First-principles data

| Crystal | Symmetry | Functional | Result |
|---|---|---|---|
| tetragonal BaYGa | P4/nmm, No. 129 | r²SCAN | ΔEf -0.5 eV atom⁻¹ |
| hexagonal ScRu6As4 | P-6m2, No. 187 | r²SCAN | bare Drude plasma energy 2.78 eV; lowest principal unscreened plasma frequency 1.94 eV; ħω of the lowest plasmon 22.52 eV; solar energy absorption of an opaque layer 44 %; visible light transmittance of a 10 nm film 18 %; width of the hyperbolic region 0.07 eV |
| orthorhombic Mg3Pt4Ga4 | Immm, No. 71 | r²SCAN | bare Drude plasma energy 4.79 eV; lowest principal unscreened plasma frequency 4.73 eV; ħω of the lowest plasmon 15.07 eV; plasmonic FOM (−Re ε/Im ε) at 633 nm 0.85; solar energy absorption of an opaque layer 31 %; visible light transmittance of a 10 nm film 30 % |
| tetragonal Zr5Mn4Rh | P4/mmm, No. 123 | r²SCAN | ΔEf -0.2 eV atom⁻¹ |
| tetragonal SrZn2Si2 | I4/mmm, No. 139 | r²SCAN | product of resistivity and electron mean free path along the least favourable axis 36.8 ×10⁻¹⁶ Ω m² |
| orthorhombic Na2InPuF8 | Pmmm, No. 47 | r²SCAN shifted to the HSE06 gap | refractive index n (λ → ∞) 1.52; high-frequency dielectric constant 2.30; RI at 589 nm 1.53; Δn (long-wavelength limit) 0.040; Δn at 589 nm 0.047; optical absorption edge at 1 μm⁻¹ (direct transitions only) 5.11 eV |
| monoclinic Ba2Pt3IrO12 | C2/m, No. 12 | r²SCAN | cell volume per atom 14 Å³ per atom |
| triclinic C12H36AgBiI12N4 | P-1, No. 2 | r²SCAN+rVV10 | ΔEf -0.3 eV atom⁻¹ |